Compound  System  Method  Remark  Peak cross-section of the O K-edge absorption (1st of 3 peaks) [Mb]  Peak cross-section of the O K-edge absorption (2nd of 3 peaks) [Mb]  Peak cross-section of the O K-edge absorption (3rd of 3 peaks) [Mb]
non-crystalline InGaZnO4  O atom (neighbours Ga at 1.83 Å (which has 5 O), In at 2.08 Å (6 O), In at 2.25 Å (6 O)), undefected host, quenched structure no. 3, broadening width 1 eV, energies corrected to reproduce the experimental peak in ZnO  r²SCAN with half a core hole  not checked against measurements; a learned potential made the glass  1.22  0.69  0.69